Calculated properties

HSE12s run on ordered Zn0.5Hg0.5S0.5Se0.5 (Cc) finished: energy of mixing from Hg2SSe and Zn2SSe in the I-42d structure = 3.351 meV/atom